r²SCAN run on La2AlSi3 (Imm2) finished: average Bader charge of La = 1.38 e, average Bader charge of Al = 0.99 e, average Bader charge of Si = -1.25 e
r²SCAN run on Au6GaGe (P-1) finished: density of states at the Fermi level with spin-orbit coupling = 0.26 per eV per atom
r²SCAN run on V5Fe6Ni (Immm) finished: mean atoms-in-molecules (AIM) basin volume for V = 10.5 Å3, mean atoms-in-molecules (AIM) basin volume for Fe = 13.9 Å3, mean atoms-in-molecules (AIM) basin volume for Ni = 13.2 Å3
r2SCAN shifted to the HSE06 gap run on Na4Y3InO8 (R-3m) finished: direct optical absorption onset E_onset at 1 μm⁻¹ = 4.62 eV, computed absorption onset relative to the band gap = 0.14 eV, direct optical absorption onset E_onset at 10 μm⁻¹ = 5.48 eV, α at 589 nm (direct transitions only) = 0.00 per μm, ideal solar cell efficiency η (thickness L = 0.5 μm, direct absorption) = 0.0 %
r2SCAN+U run on Fr2PuO3 (Cmc2_1, no. 36) finished: ΔEf = -2.41 eV atom⁻¹
r²SCAN run on CaMg4Ga (Pmma, no. 51) finished: width of the hyperbolic region = 0.00 eV, interband ε2 averaged over 800–2500 nm = 43
r²SCAN run on MgRhIr2 (Imm2, no. 44), 193Ir Mössbauer spectroscopy finished: Ir Mössbauer isomer shift with respect to iridium metal = 0.39 mm/s
r2SCAN+U run on Ca2CoTe4O10Cl2 (P-1, no. 2) finished: Ca-site Vzz = 2.81 ×10²¹ V/m², asymmetry parameter of the electric field gradient at Ca = 0.72, Ca quadrupolar coupling constant CQ (absolute value) = 2.77 MHz, highest Ca NQR frequency = 0.561 MHz, Co-site Vzz = -9.01 ×10²¹ V/m², asymmetry parameter of the electric field gradient at Co = 0.63
r²SCAN run on La2PdAl10 (I4/mmm) finished: DOS at the Fermi level = 0.25 per eV per atom
r2SCAN+rVV10 run on AuAsTe (Pca2_1, no. 29) finished: n(Te 5s) per atom summed over filled states = 1.9, normalized first moment of the occupied Te 5s projected density of states about the VBM = -11.57 eV, n(Te 5p) per atom summed over filled states = 4.2, normalized first moment of the occupied Te 5p projected density of states about the VBM = -3.26 eV
r²SCAN run on Zr2Ru12P7 (P-6) finished: atomic volume = 13.8 Å³ per atom
r²SCAN run on CaY4Pd15 (P4/mmm, no. 123) finished: ΔEf = -0.81 eV atom⁻¹